* cubic Sn₂K₂O₃: HSE calculated minimum direct band gap 1.90 eV
* CuNi₉Fe₂ (No. 123): r²SCAN cell volume per atom 10.8 Å³ per atom